Computed values

- Al3Sc [Pm-3m], Ga on Al's site: RPBE (remark: not checked against measurements) formation energy relative to the most stable Ga site in the extreme Al-rich limit, where a native defect has zero formation energy 0.00 eV, formation energy relative to the most stable Ga site in the extreme Sc-rich limit, where a native defect has zero formation energy 0.00 eV, E$_f$ − E$_f$,min for Ga sites at mid-range chemical potentials 0.00 eV